Calculated properties

At the PBEsol on HSE06 geometries level, a Zn(Si) center in 3C-carborundum (3C polytype, charge 0, spin 1, about C3v symmetry, nucleus: C with 4 Si at 1.88 to 1.89 Å, 2.95 Å from the atom with the most spin, mean of 3 alike) shows an A_iso(¹³C) of 2.27 MHz, a ¹³C anisotropic hyperfine parameter b (A∥ = a + 2b) of 1.80 MHz and a net spin within the atom's Voronoi cell of 0.032 electrons. At the DD-PBE0 on HSE06 geometries level, a C(N)-V(B) pair in boron nitride (F-43m, cubic) (charge -1, spin 1/2, about Cs symmetry, nucleus: C with 3 B at 1.56 Å, part of the defect, 2.75 Å from the atom with the most spin) shows an A_iso(¹³C) of 0.86 MHz, a ¹³C anisotropic hyperfine parameter b (A∥ = a + 2b) of -5.69 MHz and a net spin within the atom's Voronoi cell of -0.021 electrons. At the DD-PBE0 on HSE06 geometries level, an Al(C)-V(C) pair in carbon (Fd-3m, cubic) (charge -2, spin 1/2, about C2h symmetry, nucleus: C with 4 C at 1.52 to 1.56 Å, 1.52 Å from the atom with the most spin, mean of 4 alike) shows an A_iso(¹³C) of -5.40 MHz, a ¹³C anisotropic hyperfine parameter b (A∥ = a + 2b) of 1.62 MHz and a net spin within the atom's Voronoi cell of 0.006 electrons. According to r²SCAN on HSE06 geometries, a C(O)-Li(i) pair in quartz (silicon dioxide) (P3221, trigonal) (charge 0, spin 1/2, about C1 symmetry, nucleus: C with 3 Si at 1.83 to 1.86 Å, part of the defect and with the most spin) (remark: in a test radical the isotropic part was over 25% off the all-electron value) has an A_iso(¹³C) of 117 MHz and a ¹³C anisotropic hyperfine parameter b (A∥ = a + 2b) of 70.0 MHz. At the HSE06 level, C on O's site next to interstitial Li in monoclinic HfO2 (P21/c) (charge 0, spin 1/2, on the O site with 4 Hf at a mean 2.20 Å, about C1 symmetry, nucleus: C with 1 Li at 2.09 Å and 4 Hf at 2.17 to 2.31 Å, part of the defect and with the most spin) shows an A_iso(¹³C) of 30.2 MHz, a ¹³C anisotropic hyperfine parameter b (A∥ = a + 2b) of 58.4 MHz, a net spin within the atom's Voronoi cell of 0.696 electrons, a s-orbital spin population in the atom's PAW sphere of 0.016 electrons and a p-projected spin magnetization within the atom's PAW sphere of 0.333 electrons. At the r²SCAN on HSE06 geometries level, a C(Al)-Y(Al) pair in sapphire (aluminium oxide) (charge 0, spin 1/2, about C1 symmetry, nucleus: C with 3 O at 1.38 to 1.39 Å, part of the defect and with the most spin) (remark: in a test radical the isotropic part was over 25% off the all-electron value) shows an A_iso(¹³C) of 449 MHz and a ¹³C anisotropic hyperfine parameter b (A∥ = a + 2b) of 81.8 MHz.